First-principles data

baddeleyite-type hafnium(IV) oxide, complex formed by a N substitutional on O and a Zr substitutional on Hf, charge +2, spin 1/2, on the O site with 3 Hf at a mean 2.08 Å, about C1 symmetry, nucleus: O with 1 Zr at 2.07 Å and 2 Hf at 2.08 to 2.15 Å, 2.62 Å from the atom with the most spin by DD-PBE0 on HSE06 geometries => isotropic hyperfine parameter a for ¹⁷O -4.86 MHz, anisotropic ¹⁷O hyperfine coupling constant b (A∥ = a + 2b) -5.27 MHz, ¹⁷O nuclear quadrupole coupling e²Qq/h 0.70 MHz, spin-up minus spin-down electron count in the atom's Voronoi cell 0.032 electrons
HfZrO4 (Pc), Ga on Hf's site next to La on Hf's site, polar orthorhombic phase, Hf and Zr in alternate (001) planes, charge -1, spin 1/2, about C1 symmetry, nucleus: O with 1 O at 2.09 Å, 1 Hf at 2.13 Å and 2 Zr at 2.15 to 2.24 Å, with the most spin by DD-PBE0 on HSE06 geometries (remark: this charge is never the stable one) => isotropic hyperfine parameter a for ¹⁷O -77.8 MHz, anisotropic ¹⁷O hyperfine coupling constant b (A∥ = a + 2b) -82.2 MHz, ¹⁷O nuclear quadrupole coupling e²Qq/h -8.21 MHz, spin-up minus spin-down electron count in the atom's Voronoi cell 0.511 electrons
monoclinic zirconium(IV) oxide, complex formed by a Hf substitutional on Zr and a Ti substitutional on Zr, charge -2, spin 1, about C1 symmetry, nucleus: O with 2 Zr at 1.98 to 2.06 Å and 1 Ti at 2.15 Å, 2.15 Å from the atom with the most spin by PBEsol on HSE06 geometries => isotropic hyperfine parameter a for ¹⁷O 3.42 MHz, anisotropic ¹⁷O hyperfine coupling constant b (A∥ = a + 2b) 0.52 MHz, ¹⁷O nuclear quadrupole coupling e²Qq/h -0.94 MHz, spin-up minus spin-down electron count in the atom's Voronoi cell 0.038 electrons
alpha-aluminum(III) oxide (R-3c), complex formed by a C substitutional on O and a Mg substitutional on Al, charge 0, spin 1/2, about C1 symmetry, nucleus: O with 4 Al at 1.83 to 1.98 Å, 2.5 Å from the atom with the most spin by r2SCAN on HSE06 geometries (remark: in a test radical the isotropic part was over 25% off the all-electron value) => isotropic hyperfine parameter a for ¹⁷O -26.5 MHz, anisotropic ¹⁷O hyperfine coupling constant b (A∥ = a + 2b) -10.3 MHz
antiferrodistortive strontium titanium trioxide, Ir substitutional on Ti, charge 0, spin 1/2, about C1 symmetry, nucleus: O with 2 Ti at 1.89 to 2.03 Å and 2 Sr at 2.67 to 2.69 Å, 4.26 Å from the atom with the most spin by PBEsol on HSE06 geometries (remark: some of the distortion may be the host's own) => isotropic hyperfine parameter a for ¹⁷O -1.02 MHz, anisotropic ¹⁷O hyperfine coupling constant b (A∥ = a + 2b) -2.15 MHz, ¹⁷O nuclear quadrupole coupling e²Qq/h -0.55 MHz, spin-up minus spin-down electron count in the atom's Voronoi cell 0.014 electrons
quartz (silicon(IV) oxide) (P3221), complex formed by an As substitutional on Si and a Zr substitutional on Si, charge 0, spin 1/2, about C1 symmetry, nucleus: O with 1 Si at 1.63 Å and 1 As at 1.75 Å, 1.75 Å from the atom with the most spin by DD-PBE0 on HSE06 geometries (remark: this charge is never the stable one) => isotropic hyperfine parameter a for ¹⁷O -38.0 MHz, anisotropic ¹⁷O hyperfine coupling constant b (A∥ = a + 2b) -9.52 MHz, ¹⁷O nuclear quadrupole coupling e²Qq/h -7.58 MHz, spin-up minus spin-down electron count in the atom's Voronoi cell 0.051 electrons